At the PBEsol on rescaled r²SCAN geometries level, a free-standing 1.18 nm thick (111) film of Al3Sc (Pm-3m) (5 atomic layers, with 3.5 O atoms/nm² adsorbed in an ordered layer on the top face, 300 K, current along [10-1]) (remark: not checked against measurements) shows a ballistic Landauer conductance per width of 4.96 G₀/nm, a Sharvin conductance per unit area of 0.327 ×10¹⁵ S/m², a ballistic conductance per area normalized to the bulk value of 0.567, a fraction of bulk conductivity at the same constant scattering time of 0.264 and a G_bal/G_bal,clean along the same crystal direction of 0.935.
At the HSE06-D3(BJ)//r²SCAN+rVV10 level, the etch step (*Si)SiF3 + F2(g) → *SiF + SiF4(g) (F2 breaking the last Si-Si back bond; once the site has reacted with 2 F2) on Si(111), with one F on each top Si atom (1.15 nm² cell) (remark: r2SCAN+rVV10 missed its lab check on barriers; a higher saddle may lie on the way; a lower path may exist; an adsorbed atom starts beneath the surface; other bonds change too; the etchant has already bound at the start; the saddle covers only part of the step; the saddle may be that of another motion) shows a backward barrier from the adsorbed product state of 7.38 eV.
At the r²SCAN + SOC + Boltzmann transport with a constant mean free path level, WAlB (Cmcm) (r2SCAN structure, axes c < a < b) (remark: the same calculation in r2SCAN missed its lab check; a component's sign depends on the scattering that is assumed; so anisotropic that a polycrystal's value can lie far from the mean) shows an ordinary R_H (B ∥ a, B → 0, 295 K) of -16.0 ×10⁻¹⁰ m³/C, an ordinary R_H at 295 K (H ∥ b, low-field limit, negative if electron-like) of -6.86 ×10⁻¹⁰ m³/C, a R_H (ordinary, B → 0, B ∥ c, T = 295 K, negative if electron-like) of -12.3 ×10⁻¹⁰ m³/C and a low-field ordinary Hall constant at 295 K, averaged over field directions (positive if hole-like) of -11.7 ×10⁻¹⁰ m³/C.
At the RPBE level, the Σ85 (11 7 0)[001] symmetric tilt grain boundary in bcc Mo (remark: the same calculation in r2SCAN missed its lab check) shows a grain boundary energy of 1.813 J/m².
At the r2SCAN level, an In atom (bonded to 6 O; to 5 O without the defect; 2.92 Å from the defect) at interstitial H (charge -1; as a hydroxyl; nearest metals Zn at 2.5 Å, In at 2.6 Å, In at 2.8 Å, In at 2.9 Å and In at 2.9 Å) in In-Zn-O in the amorphous phase (In:Zn at. ratio 5:1) (remark: not checked against measurements; a learned potential made the glass; it may ionize in a larger cell; metals trap two of the electrons, and in HSE06 such forms are almost never as stable as charge +1; includes a lasting rearrangement of the glass; without the cell's charged background, about 0.2 eV higher per unit of positive charge; with the core hole its sign may differ) shows an initial-state In 1s core-level binding energy shift relative to the In average in the defect-free film of 0.21 eV and an initial-state chemical shift of the In 1s XPS binding energy from the same atom's defect-free value of -0.15 eV.
At the detailed balance with unit sticking on optB88-vdW//rev-vdW-DF2 level, cyclo-CH₂CH₂CH₂CH₂CH₂_ads at the Rh(111) surface (remark: the same calculation in rev-vdW-DF2 missed its lab check on binding energies) shows a log10 of the desorption rate constant in s⁻¹ at 200 °C of 8.4, a log10 of the desorption rate constant in s⁻¹ at 300 °C of 9.7 and a log10 of the desorption rate constant in s⁻¹ at 400 °C of 10.6.
According to HSE06 on r²SCAN geometries, an O atom (bonded to 1 In, 1 Ga and 2 Zn at 1.86 to 2.49 Å) in amorphous In-Ga-Zn oxide (In:Ga:Zn = 1:2:1) (defect-free, quenched sample 1) (remark: such values missed their lab check; a learned potential made the glass) has an electric quadrupole coupling constant C_Q of the O-17 nucleus of -4.34 MHz.
According to HSE06 on r²SCAN geometries, an In atom (bonded to 6 O; 3.85 Å from the defect) at an O vacancy holding one H (charge -1; as H on metal; the missing O was bonded to 1 In and 2 Ga; nearest metals Ga at 1.6 Å, In at 2.3 Å, Ga at 2.6 Å, Zn at 3.5 Å and Ga at 3.5 Å) in low-density a-InGaZnO₄ model with ρ = 5.53 g·cm⁻³ (remark: such values missed their lab check, which had only other elements; a learned potential made the glass; metals trap two of the electrons, and in HSE06 such forms are almost never as stable as charge +1; includes a lasting rearrangement of the glass) has a C_Q (e²qQ/h) of ¹¹⁵In of -87 MHz.
At the PW6B95-D3(BJ)//ωB97X-D3(BJ) level, the reactant complex of the gas-phase reaction Hf(CH3O)3Cp + cyclo[OSiH2OSiH2] → Hf(OSiH2OSiH2OCH3)(CH3O)2Cp (singlet; second reactant: a molecular model of a siloxane ring of two Si; surface modeled: silica) (remark: not checked against measurements) shows an enthalpy relative to the separated reactants at 298 K of -60.6 kJ mol⁻¹.
At the DD-RSH-CAM + a hydrogenic model with r²SCAN's band mass level, a Ge atom occupying an In lattice site in In₃AlAs₄ (P-43m, No. 215) (alloy with ordered site occupancies) (remark: spin-orbit coupling matters here, and is left out; this method missed its lab check) shows a (+1/0) defect level above the top of the valence band of 1.15 eV and a (+1/0) defect level below the bottom of the conduction band of 0.00 eV.
According to transition-state theory on rev-vdW-DF2//r²SCAN+rVV10 (no better than guessing on published processes), the initial uptake of (tert-butylimido)tris(dimethylamido)tantalum after the inhibitor (dimethylamino)trimethylsilane (100 Pa; a full layer wherever it stays) on bare W(110) versus amorphous Si3N4 with 4.3 NH2 and 4.3 NH per nm² (precursor at 10 Pa) (remark: this method missed its lab check on sticking probabilities; first steps on ideal surfaces, not a film's selectivity; one patch of a glass that a learned potential made; the slab has a lower form; this approach missed its lab check on selectivity; uptake on W(110) is rough) has an orders of magnitude by which uptake on W(110) is faster than on Si₃N₄ at 150 °C of -16.5, an orders of magnitude by which uptake on W(110) is faster than on Si₃N₄ at 250 °C of -13.8 and an orders of magnitude by which uptake on W(110) is faster than on Si₃N₄ at 350 °C of -12.0.
At the transition-state theory on ωB97M-V//r²SCAN+rVV10 level, dicarbonyl(cyclopentadienyl)cobalt adsorbed on amorphous Al2O3 with 7.2 OH per nm² (1.11 nm² cell, gas at 10 Pa) (remark: not checked against measurements; includes a surface proton's move; one patch of a glass that a learned potential made; the slab has a lower form) shows a log10 of the equilibrium fractional coverage by the intact molecule at 250 °C, ignoring reactions of -6.4.